Simulation summary

rev-vdW-DF2 gives the elementary step CH<sub>2</sub>CHCHC* → CHCHCHC* + H* at the Al/Sc-terminated (111) surface of Al<sub>3</sub>Sc (remark: this method missed its lab check) an activation barrier from the adsorbed reactant of 0.88 eV.

HSE06 on r2SCAN geometries predicts that a Ga atom (bonded to 5 O; to 4 O without the defect; 2.42 Å from the defect) at interstitial H (charge -1; as a hydroxyl; nearest metals Ga at 2.2 Å, Zn at 2.4 Å, Ga at 2.4 Å, In at 2.9 Å and Ga at 3.0 Å) in amorphous InGaZnO4 (remark: such values missed their lab check; a learned potential made the glass; metals trap two of the electrons, and in HSE06 such forms are almost never as stable as charge +1; includes a lasting rearrangement of the glass) has a quadrupole coupling C_Q of ⁷¹Ga of -8.9 MHz.

RPBE//rev-vdW-DF2 predicts that TiI4* → TiI3* + I* on the Si-terminated C54-TiSi2(111) surface (remark: the saddle has no imaginary mode on a rigid slab; the saddle is mainly another motion than the bond's breaking; the reactant is unbound in this method, so this means little) has an activation barrier from the adsorbed reactant of 0.08 eV.

rev-vdW-DF2 predicts that the dissociation of Ta(NH<sub>2</sub>)Br<sub>5</sub>* into Ta(NH)Br<sub>5</sub>* and H* on N-terminated ε-TaN(10-11) (remark: this method missed its lab check; a lower path, on which other bonds change too, may exist; the barrier may be far too high, as the path may not begin at the reactant's lowest pose) has an activation barrier from the adsorbed reactant of 0.70 eV.